## Al3Ir (P63/mmc), Ir–vacancy pair on the Al sublattice
PBEsol + transition-state theory with r2SCAN vibrations results
remark: the same calculation in r2SCAN missed its lab check on diffusion in compounds; a lower path may exist; a lower form of the defect may exist; the crystal distorts easily, so it may depend on the cell
log10 of the defect diffusion coefficient along the c axis in cm²/s at 300 °C: -21.7

## Zr4Al3 (P6/mmm), Zr on Al's site paired with one Al vacancy
PBEsol + transition-state theory with r2SCAN vibrations results
remark: the same calculation in r2SCAN missed its lab check on diffusion in compounds; a lower path may exist
log10 of the defect diffusion coefficient along the c axis in cm²/s at 300 °C: -49.6